Calculated properties

silver diffusion along the Σ5 (310)[001] symmetric tilt grain boundary in fcc rhodium by r²SCAN (remark: this method missed its lab check) -> Ag–V pair migration energy along [001] (Rh sites) 1.40 eV, Ag–V pair migration energy along [1$\bar{3}$0] (Rh sites) 1.44 eV